DFT results

formula & theory & result \\
\hline
P4132 Ta3Al2C(100) on Fm-3m NdN(100) & r2SCAN+rVV10 & shortest distance across 1.83 Å; interface dipole 1.64 eV \\
orthorhombic antiperovskite Ba$_{3}$GeO(010) covered by bcc sodium(110) & r2SCAN+rVV10 & shortest distance across 2.38 Å; interface dipole 1.26 eV \\
cubic barium oxide (100) covered by L10 NbIr(110) & r2SCAN+rVV10 & shortest distance across 2.01 Å; interface dipole 3.80 eV \\
Ruddlesden-Popper Ba$_{2}$ZrS$_{4}$(001) covered by tetragonal Ti$_{5}$Si$_{4}$(101), fit 2 & r2SCAN+rVV10 & shortest distance across 2.41 Å; interface dipole 2.03 eV \\
Pmmn Ag3Sn(001) on Pnma SrCaGe(101) & r2SCAN+rVV10 & shortest distance across 2.74 Å; interface dipole 2.12 eV \\
cubic zinc aluminate (100) covered by fcc silver(100), fit 3 & r2SCAN+rVV10 & shortest distance across 2.27 Å; interface dipole -1.76 eV \\
tetragonal AlInAs$_{2}$(100) [zincblende (110)] covered by hexagonal tantalum diboride (10-11) & r2SCAN+rVV10 & shortest distance across 2.21 Å; interface dipole -0.241 eV \\
triclinic HZO(110) [baddeleyite (110)] covered by hexagonal terbium(0001) & r2SCAN+rVV10 & shortest distance across 2.21 Å; interface dipole 1.09 eV \\
hexagonal beryllium oxide (11-20) covered by cubic cobalt disilicide (111) & r2SCAN+rVV10 & shortest distance across 1.84 Å; interface dipole 1.60 eV \\
tetragonal Ga$_{2}$AsP(112) [zincblende (110)] covered by hexagonal magnesium(0001) & r2SCAN+rVV10 & shortest distance across 2.62 Å; interface dipole -0.569 eV \\
orthorhombic calcium metaborate (101) covered by hexagonal titanium(0001) & r2SCAN+rVV10 & shortest distance across 1.98 Å; interface dipole 1.74 eV \\
hexagonal potassium arsenide (0001) covered by trigonal zirconium ditelluride (0001), fit 2 & r2SCAN+rVV10 & shortest distance across 3.38 Å; interface dipole 2.80 eV \\
orthorhombic bismuth metasilicate (100) covered by cubic barium telluride (100) & r2SCAN+rVV10 & shortest distance across 2.62 Å \\
Fm-3m Pd(100) on Fm-3m SrO(100) & r2SCAN+rVV10 & shortest distance across 2.32 Å; interface dipole 2.71 eV \\
P6/mmm LaGa2(10-12) on P-4m2 AlGaAs2(100) [zincblende (110)] & r2SCAN+rVV10 & shortest distance across 2.44 Å; interface dipole -2.13 eV \\
L-Mg$_{2}$NF(001) covered by fcc aluminum(100) & r2SCAN+rVV10 & shortest distance across 1.93 Å; interface dipole 1.62 eV \\